Calculated properties

| Compound | Case | Method | Remark | Base-10 logarithm of the uptake rate on Co(0001) relative to SiO₂ at 150 °C | Base-10 logarithm of the uptake rate on Co(0001) relative to SiO₂ at 250 °C |
|---|---|---|---|---|---|
| pristine Co(0001) compared to a-SiO₂ with a surface OH density of 4.1 per nm² | initial uptake of bis(cyclopentadienyl)cobalt after the inhibitor bis(dimethylamino)dimethylsilane (100 Pa; a full layer wherever it stays), precursor pressure of 10 Pa | transition-state theory on rev-vdW-DF2//r²SCAN+rVV10 (no better than guessing on published processes) | this method missed its lab check on sticking probabilities; first steps on ideal surfaces, not a film's selectivity; one patch of a glass that a learned potential made; the slab has a lower form; this approach missed its lab check on selectivity; uptake on Co(0001) may be too high; uptake on SiO2 may be too high | 29.4 | 24.7 |